{"formula": "strontium cerate (SrCeO3)", "sg": "R-3, no. 148", "xc": "r2SCAN", "shear modulus [GPa]": 40, "Young's modulus [GPa]": 105}
{"formula": "Y4SeS2", "sg": "R-3m, no. 166", "xc": "r2SCAN", "surface energy of the lowest termination of the easiest face [J/m²]": 1.04, "work function of the lowest termination of the easiest face [eV]": 3.48}
{"formula": "Sr3Pt2Ga", "sg": "Pnma", "case": "neutral Ga vacancy", "xc": "r2SCAN", "change of the net moment by a vacancy [μB]": 0.00}
{"formula": "Ag2MgSiTe4", "sg": "I-42m, no. 121", "xc": "r2SCAN", "density [g/cm³]": 5.16, "energy above competing phases [meV/atom]": 18, "cohesive energy [eV/atom]": 2.98}
{"formula": "Ba6ThO8", "sg": "Fm-3m, no. 225", "xc": "HSE06", "calculated least direct gap [eV]": 4.07, "calculated band gap with spin-orbit coupling [eV]": 3.83, "density [g/cm³]": 5.97, "energy above competing phases [meV/atom]": 21}
{"formula": "BiMnO(AsO4)", "sg": "P-1, no. 2", "xc": "r2SCAN+U", "magnetic moment [μB per atom]": 0.00}
{"formula": "GdZn3", "sg": "Pnma, no. 62", "xc": "r2SCAN", "magnetic moment [μB per atom]": 1.88}
{"formula": "In2S3", "sg": "I41/amd", "case": "start: r²SCAN, carriers: electrons", "xc": "G0W0 from r2SCAN, with spin-orbit coupling where it matters, averaged at 300 K, over all directions", "mean electron mass by G0W0 [mₑ]": 0.19}